DFT results

We ran DFT (r2SCAN) on an O-for-F substitution (2-fold site) in In₂AlF₆ in C2/m (16.7% O-doped) and found that its mean distance between the dopant and the closest atom is 1.797 Å and its volume change per atom is 5.549 %.
We ran DFT (r2SCAN) on B substituting for O in MgO2 in Pa-3 (12.5% B) and found that its mean distance between the dopant and the closest atom is 1.313 Å and its volume change per atom is 12.26 %.
We ran DFT (r2SCAN) on N substituting for O (2-fold site) in NiV2O6 in Amm2 (16.7% N) (remark: doubtful) and found that its mean distance between the dopant and the closest atom is 1.690 Å.
When Ga substituting for Ge (site 3 of 7) in Ge7C in Pm (1 in 28) is calculated with DFT (r2SCAN) (remark: doubtful), the mean distance between the dopant and the closest atom is 2.023 Å.